DFT results

Calculations on 2D SnS (monolayer, SnS prototype) (at +1% biaxial strain, uniform polarization reversal at fixed lattice) with r2SCAN+rVV10 (remark: not checked against measurements) yield a switching barrier of 111.25 meV per 4-atom cell.
Calculations on the reaction NH3(g) → NH2* + H* (dissociative adsorption; NH2 goes to the Al atom and H to the N atom) at two bonded surface atoms (bare Al and bare N) on clean GaN(10-10) (1.32 nm² cell) with RPBE//r2SCAN+rVV10 (remark: not checked against measurements; a state may be no true minimum) yield a reaction energy (from the separated reactants to the product) of -1.73 eV.
Calculations on nitrogen incorporated in place of oxygen in an amorphous In-Zn-O network (In-to-Zn ratio of 1 to 3) (at an O site originally bonded to Zn at 1.92 Å, Zn at 2.15 Å, In at 2.17 Å, In at 2.43 Å) with HISS (remark: a learned potential made the glass; not checked against measurements, and a related check on crystals missed; a single hole may be bound too weakly; one site in one model; includes a lasting rearrangement of the glass) yield a transition level below conduction band (+1/0) of 0.83 eV, a transition level below conduction band (0/-1) of 1.33 eV, a transition level above valence band (+1/0) of 2.12 eV and a transition level above valence band (0/-1) of 1.62 eV.
With LAK on r2SCAN geometries, we obtain for a Ga atom (bonded to 4 O; 3.00 Å from the defect) at an O vacancy (charge +2; the missing O was bonded to 1 Ga and 2 Zn; nearest metals Ga at 2.0 Å, Ga at 3.0 Å, Zn at 3.0 Å, Zn at 3.0 Å and Ga at 3.1 Å) in InGaZnO4 quenched into the amorphous state at 270 K ps⁻¹ (remark: such values missed their lab check; a learned potential made the glass; includes a lasting rearrangement of the glass) a quadrupole coupling C_Q of ⁷¹Ga of 16.7 MHz.
Calculations on a surface Al atom (bonded to 5 O; 1.4 Å below the adsorbate-free surface's top heavy atom) beside intact adsorbed TaCl5 on hydroxyl-covered (0001) face of alpha-Al2O3 bearing 15.3 bridged OH groups per square nanometre (coverage 0.73 per nm²) with PBEsol ΔSCF on r2SCAN+rVV10 geometries (remark: its lab check passed, but had no case like this; its calibration, in a metal, may not carry over; a bond of the surface opens) yield a core-level Al 2p3/2 binding energy (from the vacuum level of the adsorbate-free surface, calibrated to one measured line) of 77.73 eV.
Calculations on interstitial F in a TiN(001)/a-HfO2/TiN(001) stack (1.7 Å from the electrode's outer plane at interface 1, 8.6×10¹³ per cm²) with DFT-r2SCAN (remark: one site in one model; includes a wider rearrangement of the stack; not checked against measurements) yield a formation energy at the electrode's Fermi level (against F2 molecules) of -4.40 eV.
With harmonic transition-state theory on RPBE//rev-vdW-DF2, we obtain for the reaction POF3* → PF2O* + F* on Rh(211) a log10 of the forward rate constant in s⁻¹ (200 °C) of 8.2, a log10 of the forward rate constant in s⁻¹ (300 °C) of 9.0, a log10 of the forward rate constant in s⁻¹ (400 °C) of 9.6, a log10 of the backward rate constant in s⁻¹ (300 °C, per site at unit coverages) of 0.5 and a log10 of the reaction probability per collision from the gas (300 °C) of -8.5.
Calculations on gaseous WMe3 (name: trimethyltungsten) with PBE0-D3(BJ)//ωB97X-D3(BJ) (remark: the doublet is spin-contaminated, so the true gap may differ much) yield an electronic energy of the doublet relative to the quartet of 0.58 eV.
Calculations on the Σ31 (7-32)[11-2] symmetric tilt grain boundary in bcc Nb with DFT-r2SCAN (remark: this method missed its lab check) yield a grain boundary energy of 1.042 J/m² and an excess volume per area of 0.17 Å.
Calculations on the water-solvated [Hf(C2F3O2)(OH)3(H2O)2] complex (distorted octahedral, singlet, ligand bound by 1 carboxyl O; ligand, in any protonation state: trifluoroacetate) with ωB97M-V/SMD//B3LYP-D4 with no outer waters yield an intrinsic atomic orbital charge on Hf of 1.73 e, an intrinsic atomic orbital charge on the trifluoroacetate ligand of -0.66 e, a mean intrinsic atomic orbital charge per water ligand of 0.16 e, a mean intrinsic atomic orbital charge per hydroxide ligand of -0.46 e and an intrinsic atomic orbital charge on the most positive H of 0.441 e.
With LAK on r2SCAN geometries, we obtain for an In atom (neighbours O at 2.06, 2.09, 2.11 and 2.32 Å; nearest metal Ga at 3.13 Å; 1.92 Å from the defect) with the most spin in its sphere at an O vacancy (charge +1; the missing O was bonded to 4 In; nearest metals In at 1.9 Å, In at 2.3 Å, In at 2.5 Å, In at 2.7 Å and In at 3.6 Å) in non-crystalline In–Ga–Zn oxide with [In]:[Ga]:[Zn] = 2:1:1 (remark: not checked against measurements; a learned potential made the glass; the isotropic part lacks core polarization; this form is never the stable one in HSE06) an isotropic ¹¹⁵In hyperfine coupling of 2352 MHz, a principal ¹¹⁵In hyperfine value (smallest in size) of 2267 MHz, a principal ¹¹⁵In hyperfine value (middle in size) of 2270 MHz and a principal ¹¹⁵In hyperfine value (largest in size) of 2519 MHz.
With DFT-r2SCAN, we obtain for a Ga atom (neighbours O at 1.83, 1.84, 1.86 and 1.88 Å; nearest metal Zn at 3.03 Å; 4.47 Å from the defect) at an O vacancy (charge +1; the missing O was bonded to 2 Ga and 1 Zn; nearest metals Ga at 1.6 Å, Zn at 2.0 Å, Ga at 2.5 Å, Zn at 2.9 Å and Ga at 3.1 Å) in amorphous Ga-Zn oxide (Ga:Zn = 2:1) (remark: not checked against measurements; a learned potential made the glass; this method's Ga and In couplings were 30 to 70% too small in two measured radicals; the isotropic part lacks core polarization; this form is never the stable one in HSE06) an isotropic ⁶⁹Ga hyperfine coupling of 95.0 MHz, a principal ⁶⁹Ga hyperfine value (smallest in size) of 92.0 MHz, a principal ⁶⁹Ga hyperfine value (middle in size) of 92.0 MHz and a principal ⁶⁹Ga hyperfine value (largest in size) of 101 MHz.
With r2SCAN with a full core hole, we obtain for an O atom (neighbours Ga at 1.79 Å (which has 4 O), Zn at 2.03 Å (4 O), In at 2.06 Å (5 O); 2.32 Å from the defect) at an O vacancy (charge +2; the missing O was bonded to 2 In, 1 Ga and 1 Zn; nearest metals Ga at 2.1 Å, In at 2.4 Å, In at 2.5 Å, Zn at 2.7 Å and In at 3.0 Å) in non-crystalline In–Ga–Zn oxide with [In]:[Ga]:[Zn] = 4:2:3 (remark: such values missed their lab check; a learned potential made the glass) a shift of the onset of the O K-edge absorption (relative to the same atom without the defect) of 0.44 eV and a shift of the centroid of the O K-edge absorption (relative to the same atom without the defect) of -0.23 eV.
Calculations on zinc blende Al0.67Sc0.33N with La on 8.33% of the cation sites (stress-free, one quasi-random Al28Sc16La4N48 cell) with DFT (LDA) (remark: not checked against measurements) yield an energy relative to the wurtzite phase of 121.5 meV per formula unit.
Calculations on an N vacancy close to the Si3N4/Al0.25Ga0.75N interface for the two polar orientations of Al0.25Ga0.75N (1.8 Å into the amorphous Si3N4 from interface 2, the N face, (000-1), of Al0.25Ga0.75N against Si3N4, at a site bonded to 3 Si) with DFT-HSE06 (remark: one site in one model; a metastable level; the carrier is trapped on other atoms nearby; this method missed its lab check) yield a transition level above valence band of Al0.25Ga0.75N (0/-1) of 1.79 eV, a transition level below conduction band of Al0.25Ga0.75N (0/-1) of 1.93 eV, a transition level above valence band of amorphous Si3N4 (0/-1) of 1.23 eV and a transition level below conduction band of amorphous Si3N4 (0/-1) of 3.21 eV.
Calculations on a Cl atom (in Cl5Si2; bonded to Si; one of 5 alike) of the adsorbed product of the step Si-H* + Si2Cl6 → Si-Si(SiCl3)Cl2* + HCl (SiCl3 = trichlorosilyl) on Si(100)-(2×1):H with H–Si–Si–H dimers (coverage 0.85 per nm²) with PBEsol ΔSCF on r2SCAN+rVV10 geometries (remark: its lab check passed, but had no case like this; the product may have lower forms) yield a core-level Cl 2p3/2 binding energy (from the vacuum level of the adsorbate-free surface, calibrated to one measured line) of 204.82 eV.
Calculations on an O vacancy near the interface of SiO2 on the polar faces of 4H-SiC (1.7 Å into the amorphous SiO2 from interface 2, the C face, (000-1), of 4H-SiC against SiO2, at a site bonded to 2 Si, Fermi level at the VBM of 4H-SiC, against O2 molecules) with DFT-r2SCAN (remark: one site in one model; not checked against measurements) yield a formation energy (charge +2) of 5.30 eV, a formation energy (charge +1) of 5.65 eV, a formation energy (charge 0) of 6.01 eV, a formation energy (charge -1) of 7.97 eV and a formation energy (charge -2) of 10.99 eV.
Calculations on Mo in Im-3m (under a constant hydrostatic tension of 2 GPa, in tension along [100], other stresses relaxed, stress and strain counted from the hydrostatic state) with RPBE (remark: not checked against measurements) yield an ideal tensile strength (first peak of the true stress) of 26.8 GPa and an engineering tensile strain at the peak stress of 12.5 %.
Calculations on CoSi2 in No. 225 (fluorite-type structure, under a constant hydrostatic pressure of 4 GPa, in tension along [111], other stresses relaxed, stress and strain counted from the hydrostatic state) with DFT-r2SCAN (remark: the structure may change to another form before the highest stress) yield a distance between the Si-Si neighbours that the load stretches most (at 9.4% tensile strain) of 2.843 Å, a distance between the Si-Si neighbours that the load stretches most (at 10% tensile strain) of 2.859 Å, a distance between the Si-Si neighbours that the load stretches most (at 12.5% tensile strain) of 2.907 Å, a distance between the Si-Si neighbours that the load stretches most (at 15% tensile strain) of 2.951 Å, a distance between the Si-Si neighbours that the load stretches most (at 17.5% tensile strain) of 2.996 Å and a distance between the Si-Si neighbours that the load stretches most (at 20% tensile strain) of 3.032 Å.
With r2SCAN+rVV10//rev-vdW-DF2, we obtain for the reaction Al(CH3CH(CH2)CH3)(Me-amd)* → Al(CH3CH(CH2)CH3)* + Me-amd* on Al-terminated θ-CuAl2(001) (Me-amd: N,N'-dimethylacetamidinate) (remark: the same calculation in rev-vdW-DF2 missed its lab check; the saddle has no imaginary mode on a rigid slab; DFT didn't follow the whole path) an activation barrier from the adsorbed reactant of 1.10 eV.
Calculations on the surface reaction CH3CCH3_ads → CH3CCH2_ads + H_ads on C54-type TiSi2(131) terminated by both Si and Ti atoms (axis convention a < b < c) with rev-vdW-DF2 (remark: not checked against measurements) yield a reaction energy (each species adsorbed separately) of 0.04 eV.
With scalar-relativistic Hartree-Fock, we obtain for an isolated system of two neutral phosphorus atoms (lowest electronic state found, relative to the separate atoms) (remark: not checked against measurements) an interaction energy (1.5 Å apart) of 3.270 eV, an interaction energy (1.6 Å apart) of 0.454 eV and an interaction energy (1.8 Å apart) of -1.652 eV.
Calculations on the complex formed by an interstitial fluorine atom and fluorine at the oxygen position in bixbyite In2O3 (charge +1, spin 1/2, about C1 symmetry, nucleus: O with 4 In at 2.09 to 2.45 Å and 1 F at 2.39 Å, with the most spin) with DFT-HSE06 yield a net p spin on the atom (in its PAW sphere) of 0.431 electrons.
Calculations on the reaction La* + TMEDA(g) → La(TMEDA)* (TMEDA = tetramethylethylenediamine) at a top La atom (originally bonded to 8 Cl) on (10-10) LaCl3 (1.96 nm² cell) with r2SCAN+rVV10 (remark: not checked against measurements; a state may be metastable) yield a reaction energy of the ligand's uptake of -1.20 eV.
With HSE06-D3(BJ)//r2SCAN+rVV10, we obtain for the reaction SiH4(g) → SiH3* + H* (dissociative adsorption) at the two atoms of one dimer (bare Si and bare Si) on clean Si(001)-2×1, with one Sn atom just under the site (2.36 nm² cell) (remark: not checked against measurements) an adsorption energy before reaction (negative if bound) of -0.46 eV and a reaction energy (from the separated reactants to the product) of -2.31 eV.
With DFT-r2SCAN, we obtain for Li-Hf co-doped wurtzite GaN with 12.5% Li and 25% Hf on the cation sites (stress-free, one quasi-random Ga30Hf12Li6N48 cell) (remark: the same calculation in HSE06 missed its lab check) a calculated band gap (counting any defect levels) of 1.94 eV.
With DFT-r2SCAN, we obtain for a Zn atom (neighbours O at 1.89, 1.96 and 1.98 Å; nearest metal In at 2.77 Å; 1.91 Å from the defect) with the most spin in its sphere at an O vacancy (charge +1; the missing O was bonded to 3 In and 1 Zn; nearest metals Zn at 1.9 Å, In at 2.1 Å, In at 2.6 Å, In at 2.6 Å and In at 3.2 Å) in amorphous In-Ga-Zn oxide (In:Ga:Zn = 2:1:3) (remark: a learned potential made the glass; it may ionize in a larger cell; this form is never the stable one in HSE06) a net s spin on the atom (in its PAW sphere) of 0.063 electrons, a net p spin on the atom (in its PAW sphere) of 0.062 electrons and a net d spin on the atom (in its PAW sphere) of 0.006 electrons.
Calculations on one HCl molecule in densified amorphous SiO2 (at one cell's bottleneck, in a ring of 9 Si and 9 O atoms, centred 1.99 Å from the nearest atom of the undisturbed glass, closest contact H to O 1.51 Å) with r2SCAN on r2SCAN+rVV10 geometries (remark: not checked against measurements; the glass is a bond-switching model; for the intact gas, which may also react with the glass; the top is approximate, as no saddle converged) yield a barrier to permeation (highest point of the easiest path through the glass, relative to the free gas) of 2.56 eV and a barrier to diffusion (highest point of the easiest path through the glass, relative to the lowest site) of 2.25 eV.
With DFT-HSE06, we obtain for NH substituting for Se in freestanding monolayer 2H-MoSe2 (remark: a lower bound, as the guest's own compounds aren't counted; not checked against measurements) a formation energy when neutral (Mo-rich, with N from N2 gas and H from H2 gas) of -0.97 eV and a formation energy when neutral (Se-rich, with N from N2 gas and H from H2 gas) of 0.19 eV.
Calculations on a surface Co atom (bonded to 9 Co, and to F of the adsorbate; 0.1 Å above the adsorbate-free surface's top heavy atom; one of 7 alike) beside reacted SF6 (split into F4S (on Co) and 2 × F (on Co)) on bare Co(0001) (coverage 1.19 per nm²) with PBEsol ΔSCF on r2SCAN+rVV10 geometries (remark: its lab check passed, but had no case like this; other products may be lower; about the mean of a spin-split line) yield a core-level Co 2p3/2 binding-energy shift (relative to the substrate's own line) of -0.21 eV.
With DFT-r2SCAN, we obtain for an O atom (bonded to 3 In and 1 Zn; 2.46 Å from the defect) at interstitial H (charge -1; as H on metal; nearest metals In at 1.9 Å, In at 2.1 Å, Ga at 2.2 Å, Zn at 3.0 Å and Zn at 3.1 Å) in non-crystalline In–Ga–Zn oxide with [In]:[Ga]:[Zn] = 5:1:3 (remark: not checked against measurements; a learned potential made the glass; usually not the lowest form at this charge; without the cell's charged background, about 0.2 eV higher per unit of positive charge; with the core hole its sign may differ) an initial-state O 1s binding-energy shift (relative to its element's mean in the defect-free film) of -0.34 eV and an initial-state O 1s binding-energy shift (relative to the same atom without the defect) of -0.21 eV.
Calculations on C replacing O near the amorphous SiO2/amorphous InGaZnO4 interface (structural model 2) (4.0 Å into the amorphous InGaZnO4 from interface 1) with DFT-r2SCAN (remark: one site in one model; shallow levels aren't counted; includes a wider rearrangement of the stack) yield a stable charge across the gap of amorphous InGaZnO4 of 4 e.